Calculated properties

When an N vacancy in a stack of monoclinic ZrO2(010) between TiN(001) electrodes with 5.5 more O per nm² (in the electrode's outer plane at interface 1, at a site bonded to 5 Ti, 9.2×10¹³ per cm²) is calculated with LAK (remark: one site in one model; the defect moves or rebonds away from this site; includes a wider rearrangement of the stack; not checked against measurements), the formation energy at the metal gate Fermi level, chemical potential from N₂ molecules is -0.64 eV.
When oxygen interstitial in a TiN(001)/amorphous HfO₂/TiN(001) sandwich with 5.2 additional oxygen atoms per nm² (2.3 Å inside the electrode from interface 1, 8.6×10¹³ per cm²) is calculated with LAK (remark: one site in one model; the defect moves or rebonds away from this site; not checked against measurements), the formation energy at the metal gate Fermi level, chemical potential from O₂ molecules is 0.62 eV.
When interstitial O in a stack of orthorhombic Hf0.5Zr0.5O2 between TiN(111) electrodes (1.2 Å from the electrode's outer plane at interface 2, 6.3×10¹³ per cm²) is calculated with DFT-PBEsol (remark: one site in one model; not checked against measurements), the formation energy at the metal gate Fermi level, chemical potential from O₂ molecules is -5.44 eV.